- Si₀.₅Ge₀.₅(100)-(2×1), with one H on each dimer atom, etch step H2O2(g) → H2O (near the surface, with no covalent bond to it) + O (on the site's own Ge and its neighbour Si), with the surface's Ge-Si (the named bond) parted (the first reaction of H2O2 near the Ge-Si dimer bond of (*Si)2(*SiH)GeH), site with one Si atom initially bonded to one H (1.49 Å) and three Ge (2.38, 2.39, 2.44 Å), 1.22 nm² surface cell: transition-state theory on r2SCAN+rVV10 (remark: this method missed its lab check on barriers; another bond may react more easily; one random arrangement of the alloy) log10 of the rate per vacant site in s⁻¹ for barrier crossing from the gas phase, 1 Torr and 25 °C -5.0, log10 of the rate per vacant site in s⁻¹ for barrier crossing from the gas phase, 1 Torr and 250 °C -1.8, log10 of the rate per vacant site in s⁻¹ for barrier crossing from the gas phase, 1 Torr and 600 °C 0.1, log10 of the rate constant (s⁻¹) from the adsorbed state at 25 °C 1.0, log10 of the rate constant (s⁻¹) from the adsorbed state at 250 °C 5.7, log10 of the rate constant (s⁻¹) from the adsorbed state at 600 °C 8.1
- N-doped m-Hf₀.₅Zr₀.₅O₂ (P21/c), 3.12% of anion sites substituted, with 1.56% compensating O vacancies, coherent with the (001) plane of the polar phase at 0% biaxial strain, in its own most stable orientation, one SQS supercell (Hf₁₆Zr₁₆O₆₁N₂): r2SCAN+rVV10 effective coordination number (ECN) of Hf 6.6, average length of bonds to Hf 2.124 angstrom, effective coordination number (ECN) of Zr 6.7, average length of bonds to Zr 2.141 angstrom, effective coordination number (ECN) of O 3.4, average length of bonds to O 2.132 angstrom
- Sc-doped, O-deficient tetragonal Hf₀.₅Zr₀.₅O₂ (P42/nmc) with Sc on 12.5% of cation sites and compensating vacancies on 3.12% of O sites, relaxed lattice parameters and positions (zero stress), one Hf₁₄Zr₁₄Sc₄O₆₂ SQS, no configurational averaging: r2SCAN+rVV10 (remark: this method missed its lab check) energy difference from the polar Pca2_1 phase, E − E(Pca2_1) 4.9 meV per formula unit
- Si:HfO₂ (tetragonal P42/nmc, 12.5 cat.% Si, clustered on adjacent cation sites), variable-cell relaxation to zero stress, Hf₂₈Si₄O₆₄ supercell: r2SCAN+rVV10 (remark: the tetragonal cell is distorted, and is tetragonal only on average) Z*(Si), mean 3.99 e, Z*(Hf), mean 5.18 e, Z*(O), mean -2.51 e
- gaseous SiH2Cl, name: chlorosilyl radical: B2GP-PLYP-D3(BJ)//ωB97X-D3(BJ) (remark: not checked against measurements) IP_vert 8.80 eV, vertical electron affinity 1.02 eV, vertical detachment energy (VDE) of the anion 2.40 eV
- a polycrystalline CsCl-type NiAl interconnect line with a 1 nm nonconducting liner, trench twice as deep as wide, 295 K, diffuse walls, grain length three times the conductor's width: LAK + a Boltzmann-Landauer line model (remark: not checked against measurements; some of the line model's inputs missed their lab checks; the grain boundaries' resistance may not be converged; the grain boundaries' resistance may depend on the cell) resistance per length, 12 nm wide trench 635 Ω/μm
- O₂* → 2 O* on O-precovered Rh(111) (6.0 O/nm²), surface cell area 1.01 nm²: harmonic transition-state theory on RPBE//rev-vdW-DF2 (remark: any barrier to entering the layer is left out) log10 of the reactive sticking coefficient at 300 °C, neglecting site blocking by the layer -4.0
- 4H-SiC(0001), with one H on each top Si atom, after replacing 9.2 H per nm² by F, 0.98 nm² surface cell: RPBE//r2SCAN+rVV10 (remark: a rebuilt layer, which a real surface needn't reach; on the hexagonally stacked one of this polytype's two terraces; r2SCAN+rVV10 missed its lab check on level shifts) change in vacuum level on surface modification, aligned to the potential in the slab interior 1.52 eV
- O vacancy close to the o-Hf₀.₅Zr₀.₅O₂(100)/a-SiO₂ heterointerface, distance from interface 1 into o-Hf₀.₅Zr₀.₅O₂: 1.8 Å, site bonded to 2 hafnium and 1 zirconium atoms: HSE06 hybrid DFT (remark: one site in one model) total spin moment in charge state -2 0.00 μB, minimum cross-vacancy Zr-Hf distance, q = -2 3.12 angstrom
- an isolated pair of neutral Ne and I atoms, lowest electronic state found, head-on collision, by centre-of-mass energy: scalar-relativistic Hartree-Fock (remark: not checked against measurements) minimum internuclear distance at a collision energy of 1000 eV 0.506 angstrom, minimum internuclear distance at a collision energy of 3000 eV 0.336 angstrom
- fluorine interstitial defect in amorphous In-Ga-Zn oxide of metal composition In:Ga:Zn = 3:1:1, site occupied as fluoride at defect charge -1, In cations 2.23, 2.35 and 2.53 Å from F, electron chemical potential at the CBM, ½F₂ reference state: HSE06 (relaxed in HSE06) (remark: a learned potential made the glass; not checked against measurements; one site in one model) defect formation energy, q = -1 -2.99 eV
- polar Pca2₁ phase of Hf₀.₅Zr₀.₅O₂ with 6.25 cat.% Ce, (111) film, in-plane biaxial strain 0%, a single quasi-random Hf₁₅Zr₁₅Ce₂O₆₄ configuration, best (lowest) unconstrained path found for reversing P in 32 f.u.: GGA-PBEsol (remark: not checked against measurements) polarization switching barrier 44.3 meV per formula unit